Calculated properties

## Ta at the Σ11 (113)[1-10] symmetric tilt grain boundary of fcc Rh, X_Rh substitutional at the GB, distance to GB plane 1.3 Å, one X atom per 0.84 nm²
DFT (r2SCAN) results
remark: this method missed its lab check
solute segregation energy, referenced to a substitutional site in bulk Rh (negative values favour segregation): -0.02 eV